Computed values

Q: What does transition-state theory on rev-vdW-DF2//r2SCAN+rVV10 (no better than guessing on published processes) give for the initial uptake of HfCl4 after the inhibitor acetylacetone (enol) (100 Pa; a full layer wherever it stays) on bare Pt(111) versus amorphous SiO2 with 4.1 OH per nm² (precursor at 10 Pa) (remark: this method missed its lab check on sticking probabilities; first steps on ideal surfaces, not a film's selectivity; one patch of a glass that a learned potential made; the slab has a lower form; this approach missed its lab check on selectivity)?
A: The log10 of the uptake selectivity for Pt(111) over SiO2 (ratio of rates) at 150 °C is -2.8, the log10 of the uptake selectivity for Pt(111) over SiO2 (ratio of rates) at 250 °C is -2.7 and the log10 of the uptake selectivity for Pt(111) over SiO2 (ratio of rates) at 350 °C is -2.3.